Computed values

With DFT (PBEsol), we obtain for PtAu5 (C2/m) (at 8 gigapascals) a volume of 16.0 Å³ per atom. With r2SCAN meta-GGA, we obtain for Pb3Sn2S3Se2 (R3m) a lowest optical phonon at the zone centre (negative if imaginary) of -39.55 cm⁻¹. With DFT (PBEsol), we obtain for ZnSc2In (Cmcm) (remark: without LO-TO splitting) a highest zone-center phonon of 269 cm⁻¹. With DFT (PBEsol), we obtain for TiIrCoIn (F-43m) an elastic Debye temperature of 319.4 K.